Simulation summary

When the recoil ejection of Ge from the surface of Ge(111), with one H on each top Ge atom (kick along the outward normal to the Ge atom, which has 4 Ge-Ge bonds to the surface and lies 2.34 Å below the highest atom, 1.25 nm² cell at 0 K, one trajectory after a recoil of 11.12 eV) is calculated with r²SCAN molecular dynamics, the rise of the Ge (at 80.44 fs) is 3.55 Å, the rise of the Ge (at 98.04 fs) is 4.05 Å, the rise of the Ge (at 117.84 fs) is 4.50 Å, the rise of the Ge (at 144.24 fs) is 5.01 Å and the rise of the Ge (at 177.24 fs) is 5.53 Å.